crystal & space group & theory & 400–700 nm absorption cross section per volume of a sphere in water in the small-particle limit [μm²/μm³] & 700–1350 nm absorption cross section per volume of a sphere in water in the small-particle limit [μm²/μm³] \\
\hline
Mo$_4$VTi & C2/m & DFT (r2SCAN) & 10 & 3.7 \\